AuCu3-type YSn3 in Pm-3m, (100) surface, ending in half a plane of Sn over YSn
functional: r2SCAN meta-GGA
Sn surface-atom displacement along the outward normal, referenced to the slab center: -0.05 Å

Al24 Er4 Pt9(010) slab in P-1, Al-terminated, with PtAl beneath
functional: r2SCAN meta-GGA
Al surface-atom displacement along the outward normal, referenced to the slab center: -0.34 Å

Ruddlesden–Popper Na2Gd2Ti3O10(001) slab, Na-terminated, with O beneath
functional: r2SCAN meta-GGA
Na surface-atom displacement along the outward normal, referenced to the slab center: -0.07 Å

Er2 Mg2 Ru1(103) slab in I4/mmm, terminated by half a layer of Ru, with Er beneath
functional: r2SCAN meta-GGA
Ru surface-atom displacement along the outward normal, referenced to the slab center: -0.52 Å

Ge1 Ni1 Sc2 Si1(010) slab in C2/m, Ge1 Ni1 Sc2 Si1-terminated, with Ge1 Ni1 Sc2 Si1 beneath
functional: r2SCAN meta-GGA
Si surface-atom displacement along the outward normal, referenced to the slab center: 0.16 Å
Sc surface-atom displacement along the outward normal, referenced to the slab center: -0.07 Å
Ge surface-atom displacement along the outward normal, referenced to the slab center: -0.01 Å
Ni surface-atom displacement along the outward normal, referenced to the slab center: -0.20 Å

SrZn2F6 in P-31m, (10-11) surface, ending in F over F and Zn
functional: r2SCAN meta-GGA
F surface-atom displacement along the outward normal, referenced to the slab center: -0.06 Å

beta-Mn3Al9Si(10-10) slab, terminated by 2 Al, with 2 Al and Mn beneath
functional: r2SCAN meta-GGA
Al surface-atom displacement along the outward normal, referenced to the slab center: -0.02 Å

Ho1 Rb1 Se2(0001) slab in R-3m, terminated by half a layer of Rb, with Se beneath
functional: r²SCAN+rVV10
remark: The ionisation energy lies outside the usual range, so it may be wrong
Rb surface-atom displacement along the outward normal, referenced to the slab center: -0.33 Å

F4 H1 K1 O1 Te1(10-1) slab in P21, terminated by half a layer of F, with half a layer of F and Te beneath
functional: r2SCAN meta-GGA
F surface-atom displacement along the outward normal, referenced to the slab center: -0.18 Å

Ta1 W1(101) slab in Imma, W-terminated, with Ta beneath
functional: r2SCAN meta-GGA
W surface-atom displacement along the outward normal, referenced to the slab center: -0.20 Å

tetragonal Mo5Si3(110) slab, terminated by half a layer of Si, with 2 Mo beneath
functional: r2SCAN meta-GGA
Si surface-atom displacement along the outward normal, referenced to the slab center: -0.07 Å

UH12C8O6(011) slab in P-1, H-terminated, with C and 2 H beneath
functional: r²SCAN+rVV10
H surface-atom displacement along the outward normal, referenced to the slab center: 0.00 Å